crystal, symmetry, system, functional, remark, result
Cs2PbSn2Te4, #12, -, DFT (r2SCAN), -, atomic volume 40.8 Å³/atom
wurtz-stannite Ag2CdSiS4, -, "substitutional Hg impurity at the Cd site, 1 of 4 replaced", vdW-DF2, doubtful: it includes the strain energy of another functional's geometry, substitutional energy 1.23 eV
Zr2PtNiGe4, #6, "neutral Pt vacancy, 32-atom simulation cell", TM, "doubtful: the cell, or its vacuum, may be too small for this result", N(E) within ~0.4 eV of EF 0.558 states/eV per atom
c-BAs, -, "substitutional Fe impurity at the B site, 1 of 27 replaced", r2SCAN+rVV10, -, total magnetic moment per cell 1 μB; largest single-site spin moment (m_max) 1.316 μB
Hf4TaSe10, #164, "neutral F at an interstitial site, vs. pure elements, 45 atoms/cell", r2SCAN+D3(BJ), -, defect formation energy -1.61 eV
Hf2Mo3Cr, R-3m, "neutral Cr-on-Mo antisite, 24-atom cell, from the pure elements", hybrid DFT (HSE06), doubtful: it includes the strain energy of another functional's geometry, defect formation energy 1.43 eV
Rh2Zn4GeSi(11-20) surface, #187, 8.1 Å thick film, hybrid DFT (HSE06), -, computed band gap 0.00 eV
Nb2Cr3Si, P63/mmc, "neutral Cr-on-Nb antisite, 36-atom cell", vdW-DF-C09, -, N(E) within ~0.4 eV of EF 0.663 states/eV per atom
YAuAgIn, -, "(110) film, about 10 Å thick", TASK, -, computed band gap 0.00 eV
ordered Ta0.5Nb0.5, #227, -, SOGGA, -, N(E) within ~0.4 eV of EF 1.365 states/eV per atom
Nb7Ir6(10-11) surface, #166, 8.9 Å thick film, DFT (r2SCAN), -, WF 4.44 eV
Mg3CuZn2CdSi2, #38, -, DFT (r2SCAN), -, atomic volume 17.1 Å³/atom
CaZnPH(11-20) surface, #186, 9.9 Å thick film, r2SCAN+rVV10, -, electron affinity (EA) 2.81 eV
Ni2ZrGe2(100) surface, #129, 5.7 Å thick film, DFT (r2SCAN), -, N(E) within ~0.2 eV of EF 0.707 states/eV per atom
Sr3Mg2In9, #12, "substitutional Si impurity at the In site (8-fold site), 1 of 18 replaced", DFT (r2SCAN), -, substitutional energy 1.08 eV
Ni3AuSn6, #166, -, r2SCAN+rVV10, -, E_f -0.20 eV/atom
RuFeAl2, #225, -, PET-OMat-S (machine-learned potential), -, E_f -0.47 eV/atom
SnGeS2Se2, P21/m, "sheet, 1 layer", r2SCAN+rVV10, -, computed band gap 0.70 eV
CoNi3Cu4, #115, "neutral Co-on-Ni antisite (next to 8 Cu and 4 Ni), vs. pure elements, 32 atoms/cell", SevenNet-0 (machine-learned potential), -, defect formation energy 0.32 eV
CuPSe, Pnma, "(001) surface, 5.4 Å film", r2SCAN+SOC, doubtful, N(E) within ~0.2 eV of EF 0.370 states/eV per atom
SnSb2Te4, #166, "substitutional Ti impurity at the Sn site, 1 of 4 replaced", rVV10, "doubtful: the moment doesn't fit the electron count, so bands are partly filled on this k-mesh", computed gap between the highest occupied and lowest unoccupied levels 0.000 eV
LaScBi2O6, #146, "substitutional Cd impurity at the Bi site (site 2 of 2), 1 of 6 replaced", DFT (r2SCAN), -, lattice parameter a 5.932 Å; unit-cell parameter c 14.92 Å; average bond length at the dopant site (6 nearest neighbors) 2.393 Å; relative change in volume per atom -2.899 %
BaIn2Te4, I422, "(100) surface, 12.7 Å film", r2SCAN+D3(BJ)-ATM, -, E_vac − E_VBM 5.69 eV
U2MoWB8, #38, -, DFT (r2SCAN), doubtful, E_f -0.56 eV/atom